Computed values

The reaction In* + GeCl4(g) → [1 Ge in In's place, with 1 Cl adsorbed]* + InCl3(g) at a top In atom (originally bonded to 5 O) on bare bixbyite In2O3(111) surface (surface area of 1.78 nm² per cell) was studied in rev-vdW-DF2//r2SCAN+rVV10 (remark: not checked against measurements), where its reaction energy for the conversion step equals -0.82 eV.
Within r2SCAN+rVV10, atomic O adsorbed on bare hexagonal La2O3(0001) (0.83 adsorbates per nm²) (remark: not checked against measurements) is found to have an adsorption energy, defined as E(adsorbate/surface) − E(surface) − E(free adsorbate) of -2.84 eV and an adsorption energy referenced to half a gas-phase O2 molecule of -0.01 eV.
A substitutional As impurity at the Zn site (AsZn) in wurtzite ZnO [P63mc] (q = +3, defect density 1×10²⁰ cm⁻³, without phonon-carrier scattering) was studied in r2SCAN + T-matrix and Boltzmann transport (remark: this method missed its lab check on dopants that give free carriers; the longest shear waves are probably too slow), where its mean inverse phonon lifetime at 0.5 THz from the defect mass difference alone equals 0.00027 ns⁻¹ and its mean inverse phonon lifetime at 1 THz from the defect mass difference alone equals 0.0041 ns⁻¹.
Within PBE0-D3(BJ)//ωB97X-D3(BJ), the gas-phase dissociative ionization e⁻ + Hf(CF3)(OMe)3 → Hf(CF3)(OMe)2 + OCH3⁺ (rearranged) + 2 e⁻ (remark: not checked against measurements) is found to have a reaction threshold energy from thermochemistry at 0 K of 12.61 eV.
F-decorated O vacancy near the interface of amorphous SiO2 on amorphous InGaZnO4 (1.3 Å deep in a-InGaZnO4, measured from interface 1) was studied in DFT-r2SCAN (remark: one site in one model; shallow levels aren't counted), where its equilibrium charge state over the entire bandgap of amorphous InGaZnO4 equals 1 e.
Ge on Si's site next to interstitial H in β-Si3N4 [P63/m] (in its lowest form at each charge) was studied in DFT-HSE06 (remark: not checked against measurements), where its ΔV_rel (q = -1, EF = EV) equals 5.9 Å3, its ΔV_rel (q = -1, EF = EC) equals 3.6 Å3, its rate of change of the formation energy with equibiaxial tensile strain in (001), charge -1, Fermi level at the top of the valence band equals -237 meV/%, its dE_f/dε for uniaxial stress ∥ [100] (ε > 0 in tension, q = -1, EF = E_VBM, min. over orientations) equals -155 meV/% and its maximum strain derivative of the defect formation energy over orientations, uniaxial tension along [100], charge state -1, Fermi level at the VBM equals 8 meV/%.
The reaction C4H9S* + H2 → BuSH + H* at a full inhibitor layer of butanethiol (bound by BuSH → C4H9S* + ½ H2; 5.6 per nm²) on bare TiN(100) (1.78 nm² cell, gas at 10 Pa) was studied in transition-state theory on rev-vdW-DF2//r2SCAN+rVV10 (remark: r2SCAN+rVV10 missed its lab check on layers' densities and losses; a higher saddle may lie on the way; an unconfirmed saddle; the loss may only thin the layer; with estimated vibrations), where its log10(r_net / s⁻¹) per site at 150 °C, competing reactions neglected equals -6.7, its log10(r_net / s⁻¹) per site at 250 °C, competing reactions neglected equals -3.9, its log10(r_net / s⁻¹) per site at 350 °C, competing reactions neglected equals -2.4 and its log10(r_net / s⁻¹) per site at 450 °C, competing reactions neglected equals -1.5.
the reactant complex of the gas-phase ligand exchange AlF3 + Al(CH3)2Cl → AlClF2 + Al(CH3)2F (singlet) was studied in ωB97M-V//ωB97X-D3(BJ) (remark: not checked against measurements), where its relative enthalpy at 298 K (vs. separated reactants) equals -146.7 kJ/mol.
Within PBE0-D3(BJ)//ωB97X-D3(BJ), dissociative electron attachment to gas-phase SiCl2(NH2)2 forming NH2⁻ and SiCl2(NH2) (remark: not checked against measurements) is found to have a reaction threshold energy from thermochemistry at 0 K of 4.02 eV.
tetragonal (P4mm) KNbO3(001) sandwiched between MoO2-terminated SrMoO3(001) electrodes under short-circuit conditions (17 cation planes thick, ending in KO, cubic perovskite SrMoO3 strained to fit the film, abrupt single-domain model, at the interface that the polarization points toward) was studied in r2SCAN+rVV10 (remark: not checked against measurements), where its N_contacts/A for K(film)–Mo(electrode) equals 25.4 per nm², its smallest interatomic separation between film-side K and electrode-side Mo equals 3.43 Å, its interatomic distance averaged over K(film)···Mo(electrode) contacts equals 3.43 Å, its N_contacts/A for K(film)–Sr(electrode) equals 6.3 per nm², its smallest interatomic separation between film-side K and electrode-side Sr equals 3.88 Å and its interatomic distance averaged over K(film)···Sr(electrode) contacts equals 3.88 Å.
Within r2SCAN+rVV10 with HSE06 band edges, Ti in an interstitial position (Ti_i) in Te-I (remark: an unsure finite-size correction; a lower state may be missing; spin-orbit coupling matters here, and is left out; less sure for a partly filled d or f shell; a charge may not be stable; this method missed its lab check) is found to have a transition level ε(+3/+2) measured from the VBM of 0.05 eV, a transition level ε(+3/+2) measured down from the CBM of 0.57 eV, a transition level ε(+2/+1) measured from the VBM of 0.28 eV and a transition level ε(+2/+1) measured down from the CBM of 0.33 eV.
HI adsorbed on N-terminated ε-TaN(10-11) was studied in rev-vdW-DF2 (remark: some starts fell apart, so it may be short-lived), where its vibrational zero-point energy change accompanying adsorption equals 0.02 eV, its net Bader charge of the adsorbate equals -0.18 e, its ΔΦ (after minus before adsorption) at one adsorbate per 1.12 nm² equals -0.26 eV and its wavenumber of the stiffest harmonic adsorbate mode equals 1461 1/cm.
gaseous SiF(NCO)⁻ (doublet, anion of: fluoro(isocyanato)silicon) was studied in ωB97X-D3(BJ), where its Hirshfeld charge on Si equals -0.22 e, its Hirshfeld charge on F equals -0.30 e, its Hirshfeld charge on the isocyanato ligand equals -0.48 e, its Hirshfeld ρs(Si) equals 0.81, its Hirshfeld ρs(F) equals 0.06 and its Hirshfeld spin population on the isocyanato ligand equals 0.12.
Within ωB97M-V/C-PCM//B3LYP-D4, Si(GeH3)(OH)2–GeH3 + H2O (aqueous Si–Ge cleavage, SiGe cluster model) (3 additional explicit water molecules, pure water, associative mechanism) (remark: this method missed its lab check; in ωB97M-V/SMD it lies below a neighboring minimum, so is no barrier from that side) is found to have a G(TS1) − G(separated reactants) for Si–O bond formation with H transfer at 25 °C of 76.6 kJ/mol and a ΔG(separated reactants → H-transfer TS3) at 25 °C of 48.8 kJ/mol.
Bis(cyclopentadienyl)dimethylhafnium adsorbed on amorphous HfO2 with 6.7 OH per 100 Å² of surface (A = 1.19 nm² per cell) was studied in r2SCAN+rVV10 (remark: one patch of a glass that a learned potential made), where its adsorption-induced dipole moment per cell, positive if its positive end points away from the surface equals -0.07 e Å, its zero-point vibrational energy correction to E_ads equals 0.03 eV and its entropy of adsorption in the harmonic approximation at 250 °C and 1 bar equals -190 J/(mol K).
CH2NH adsorbed on Al-terminated γ-TiAl(110) was studied in detailed balance with unit sticking on r2SCAN+rVV10//rev-vdW-DF2 (remark: the same calculation in rev-vdW-DF2 missed its lab check on binding energies; the slab's lower magnetic state isn't used), where its log10 of the desorption rate constant in s⁻¹ at 200 °C equals -0.5, its log10 of the desorption rate constant in s⁻¹ at 300 °C equals 2.7 and its log10 of the desorption rate constant in s⁻¹ at 400 °C equals 4.9.
Within r2SCAN+rVV10 with spin–orbit coupling, an extra Sn atom on the surface of free-standing puckered monolayer SnSe (remark: an unsure charge correction; such values missed their lab check) is found to have a transition level ε(−1/−2) measured from the VBM of 1.41 eV, a transition level ε(−1/−2) measured down from the CBM of -0.11 eV and an absolute (-1/-2) transition level (vacuum level = 0) of -3.23 eV.
Within PBEsol with spin–orbit coupling + Landauer transport, the rock-salt TaN(111)–fcc Cu(111) boundary where TaN ends in a plane of N atoms (listed bottom to top, common cell with 9:13 surface unit cells, peak strain 1.2%, successive crystals' close-packed directions rotated 14°) (remark: the same calculation in r2SCAN missed its lab check on sharp joins of pure metals; an idealized interface) is found to have an areal resistance of 2.13 fΩ m², a mean electron reflection coefficient for incidence from the bottom TaN layer of 78.4 %, a mean electron reflectance for downward incidence from the upper Cu of 68.9 % and a Landauer conductance per unit cross-sectional area of 0.3456 ×10¹⁵ S/m².
Within DFT-r2SCAN, antipolar o-Hf0.5Zr0.5O2 (Pbca) with C substituted at 12.5% of the cation sites (zero pressure, one Hf14Zr14C4O64 SQS) (remark: not checked against measurements) is found to have an energy relative to the polar o-phase (Pca2_1) of -14.5 meV per formula unit.
Within r2SCAN+rVV10//rev-vdW-DF2, Hacac on Ir(111) (Hacac: acetylacetone (enol)) (remark: the same calculation in rev-vdW-DF2 missed its lab check on binding energies) is found to have a harmonic Gibbs free energy of adsorption at 10 Pa and 200 °C of -0.49 eV, a harmonic Gibbs free energy of adsorption at 10 Pa and 300 °C of -0.18 eV and a harmonic Gibbs free energy of adsorption at 10 Pa and 400 °C of 0.12 eV.
Within ωB97M-V/SMD//B3LYP-D4, the F⁻-assisted hydrolysis of the Si–Si bond in the silicon cluster model Si(OH)3-SiH3 in aqueous solution (3 extra explicit H2O, [etchant] = 1 M, associative pathway) (remark: this method missed its lab check) is found to have a gas-phase electronic component of the free-energy barrier at 25 °C of -75.9 kJ/mol, a continuum solvation contribution to ΔG‡ at 25 °C of 87.8 kJ/mol, a contribution of the zero-point energy change to the free energy of activation at 25 °C of 4.6 kJ/mol, a thermal enthalpy term ΔH‡_therm of the Gibbs energy of activation at 25 °C of -2.6 kJ/mol and a -TΔS term in the Gibbs free energy barrier at 25 °C of 58.0 kJ/mol.
Within ωB97M-V/SMD//B3LYP-D4 with no outer waters, the aqueous conversion of [ScF(H2O)5]²⁺ (octahedral, singlet) to [ScF(H2O)7]²⁺ (dodecahedral, singlet) (water gained or lost referenced to the liquid) (remark: not checked against measurements) is found to have a standard Gibbs free energy change at 25 °C of 29.1 kJ/mol.
Within scalar-relativistic CCSD(T), an isolated neutral Kr–Bi atom pair (lowest-energy spin-unrestricted solution found) (remark: unlike r2SCAN's) is found to have a net number of unpaired spins at a separation of 0.45 Å of 3 and a net number of unpaired spins at a separation of 0.6 Å of 3.
Within B2GP-PLYP-D3(BJ)//ωB97X-D3(BJ), the gas-phase ion-pair formation e⁻ + Nb(NtBu)(NEt2)3 → Nb(NEt2)3⁺ (rearranged) + NtBu⁻ + e⁻ (remark: not checked against measurements) is found to have a reaction threshold energy from thermochemistry at 0 K of 10.53 eV.